Computed values

Q: What does DFT (r2SCAN) give for Ba3Si2O7 (space group P21/c)?
A: The strongest Raman line above 50 cm⁻¹ is 870 cm⁻¹, the scattering efficiency of the strongest Raman line above 50 cm⁻¹ is 27.5 10⁻⁹ per cm and steradian, the scattering efficiency of all the Raman lines above 50 cm⁻¹, longitudinal ones aside is 159.6 10⁻⁹ per cm and steradian, the share of the strongest Raman line in the spectrum's area is 17 % and the highest vibration at Γ, without the longitudinal shift is 1000 cm⁻¹.